First-principles data

When AlNi5SSe [Cmcm, #63] is calculated with revTPSS (remark: doubtful: it includes the strain energy of another functional's geometry), the ΔH_mix relative to Ni5AlSe2 (I4/mmm) and Ni5AlS2 (I4/mmm) is -0.901 meV per atom.

We ran mBEEF on ordered Ni5AlSe1.5S0.5 [Amm2, #38] (remark: doubtful: it includes the strain energy of another functional's geometry) and found that its ΔH_mix relative to Ni5AlSe2 (I4/mmm) and Ni5AlS2 (I4/mmm) is -1.269 meV per atom.